Simulation summary

Mo$_2$C in #60, ζ-Fe$_2$N-type structure (a < c < b), uniaxial tension along [010], other stresses relaxed by RPBE (remark: not checked against measurements; the functionals may not fail in the same way; in r2SCAN an instability sets in before the peak) → engineering tensile strain at peak stress 17.5 %
alpha-quartz GeO$_2$, H at an interstitial site next to H at an interstitial site ($\mathrm{H_{i}}$–$\mathrm{H_{i}}$), charge +1, spin 1/2, about C1 symmetry, nucleus: O with 1 H at 0.98 Å and 2 Ge at 1.85 to 1.99 Å, 1.99 Å from the atom with the most spin by r2SCAN on HSE06 geometries (remark: this charge is never the stable one) → ¹⁷O nuclear quadrupole coupling e²Qq/h 8.41 MHz, spin density integrated over the atom's Voronoi cell 0.025 electrons
reaction Ni(CH2CHCH2)2* → Ni(CH2CHCH2)* + CH2CHCH2* on Ni-terminated δ-Ni2Si(100) (axes b < a < c) precovered with 22.9 Ni per nm², cell cross-section 1.05 nm^2 by rev-vdW-DF2 (remark: this method missed its lab check on clean surfaces' barriers; no saddle, as the path falls straight to the products) → apparent barrier along the proposed path, referenced to the gas-phase reactant -3.51 eV
hydroxylated hexagonal La2O3(0001), with 10.0 OH per nm², Cl atom (in ClF, which has no bond to the surface; bonded to F; accepting an H bond from O) of reacted ClF3 (split into ClF2 (on La) and F (on La)), coverage 0.83 per nm² by r2SCAN+rVV10 (remark: one of several forms of this termination; the surface is metastable, as it has a lower form; other products may be lower) → interatomic distance between bonded Cl and F atoms 1.74 Å, accepted H-bond length (H···acceptor, O donor) 2.24 Å, vertical offset Δz from the highest non-H atom of the pre-adsorption surface 1.7 Å
amorphous In-Ga-O with In:Ga = 1:1, In atom (bonded to 5 O; 3.34 Å from the defect) at an O vacancy holding one H (charge +1; as H on metal; the missing O was bonded to 3 In and 1 Ga; nearest metals In at 2.5 Å, In at 2.5 Å, In at 2.7 Å, Ga at 2.7 Å and In at 3.0 Å) by LAK on r2SCAN geometries (remark: such values missed their lab check, which had only other elements; a learned potential made the glass; includes a lasting rearrangement of the glass) → indium-115 quadrupolar coupling C_Q 294 MHz
amorphous SiO$_2$ after drying, with 1.4 free OH/nm² and exposed, strained Si centers, C atom (bonded to 3 H and O; C-O 1.48 Å) of intact adsorbed SiPh(OMe)3, θ = 0.69 nm⁻² by HSE06 ΔSCF on r2SCAN+rVV10 geometries (remark: its lab check passed, but had no case like this; one small patch, and a learned potential made the glass; the surface is metastable, as it has a lower form; at best metastable, as a reacted form is lower) → C 1s binding energy (referenced to the vacuum level of the adsorbate-free surface, calibrated to one measured line) 293.06 eV
gaseous SiMe3(StBu), name: (tert-butanethiolato)trimethylsilane by binary-encounter-Bethe (BEB) theory on Hartree-Fock orbitals with an ωB97M-V threshold (remark: this method missed its lab check) → maximum total electron ionization cross section σ$_{max}$ 26.0 Å²
V_O defect in amorphous In-Y oxide, In/Y = 5/1, averaged over sites by HSE06 (remark: a learned potential made the glass; probably too shallow; leaves out levels buried in the valence band, so may be too shallow; some of its traps are shallow in r2SCAN, and may ionise in a larger cell) → occupied KS defect level relative to the CBM, charge state 0 -0.94 eV
pristine (111) facet of Al, ordered monolayer of the amine C18H39N (R-NH2 → RNH2*, R = octadecyl), surface density 4.84 molecules per nm², 1 in each cell by rev-vdW-DF2 → N$_{gauche}$ in the tails 0 per cell, mean molecule–substrate bond count 1 per molecule, bond length between the molecule's anchoring N atom and the substrate Al 2.16 Å
ordered PbZr$_{0.5}$Ti$_{0.5}$O$_3$ in #160, Ru at the Zr position (RuZr) by r2SCAN with HSE06 band edges (remark: less sure for a partly filled d or f shell; the host's gap is unsure) → E(0/1+) - E$_{VBM}$ 1.82 eV, E$_{CBM}$ - E(0/1+) 2.06 eV
the reaction MoOF4* → MoOF3* + F* on Mo(110) precovered with 3.6 C2H5 per nm², 1.12 nm² cell by harmonic transition-state theory on rev-vdW-DF2 (remark: this method missed its lab check on clean surfaces' barriers; the barrier may be too high, as the path starts above the reactants' lowest state; may be too fast, as any rise to the separated fragments isn't counted) → log10 of the reactive sticking coefficient at 300 °C, neglecting site blocking by the layer 0.0
reaction of HF with In(OH)$_2$(H$_2$O)–PH$_2$ (model compound for InP) that cleaves the In–P linkage in aqueous solution, 2 additional explicit waters, etchant concentration 1 mol/L, via initial coordination of the entering group to the metal by ωB97M-V/SMD//B3LYP-D4 (remark: this method missed its lab check; includes the metal's uptake of water; the metal may hold too few waters) → ΔG of the product complex vs. separated reactants (25 °C) 2.1 kJ/mol